Computed values

With r2SCAN meta-GGA, we obtain for Ti<sub>2</sub>Nb<sub>7</sub>Se in C2/m a largest atom-resolved magnetic moment of 0.40 μB, a magnetisation μ<sub>0M</sub> of 0.05 T, a magnitude of the spin polarization at the Fermi level of 4 % and an energetic preference for ferromagnetism over the lowest-lying alternative ordering of 2 meV per magnetic atom. Calculations on RbFeO(SO<sub>4</sub>) in Pna2<sub>1</sub> with r2SCAN meta-GGA yield a formation energy from the elements of -1.7 eV per atom. Calculations on BaSr<sub>2</sub>HfB<sub>2</sub>O<sub>8</sub> in P-3m1 with HSE06 hybrid DFT yield a total magnetic moment per atom of 0.0 μ_B/atom. With optB86b-vdW, we obtain for PtSc<sub>4</sub>Te<sub>5</sub> in C2/m a total magnetic moment per atom of 0.0 μ_B/atom. With GGA-PBE, we obtain for M'-type gadolinium tantalate a formation energy from the elements of -3.2 eV per atom. With r2SCAN meta-GGA, we obtain for Ba<sub>5</sub>Re<sub>3</sub>O<sub>15</sub>Cl in P6<sub>3</sub>cm a ρ of 6.21 g cm⁻³, an energy above the convex hull of competing phases of -87 meV per atom and a cohesive energy of the solid of 5.79 eV per atom. With r2SCAN meta-GGA, we obtain for MnPd<sub>2</sub>Ga<sub>4</sub> in P4<sub>2</sub>/mmc a formation energy from the elements of -0.4 eV per atom. Calculations on Li<sub>2</sub>MnGe in Fm-3m with GGA-PBE yield a formation energy from the elements of 0.0 eV per atom. Calculations on CrIr<sub>2</sub>O<sub>6</sub> in P4<sub>2</sub>/mnm with r2SCAN+U yield a formation energy from the elements of -1.4 eV per atom. With r2SCAN linear response, we obtain for NaCuOF in Pmmm a Curie-Weiss temperature from linear response of 7 K. With HSE06 hybrid DFT, we obtain for ThCs$_{2}$F$_{6}$ in Imm2 a calculated electronic band gap of 7.5 eV. Calculations on La2CuBr in R-3m (no spin) with r2SCAN meta-GGA yield a volume per atom of 29 Å^3/atom.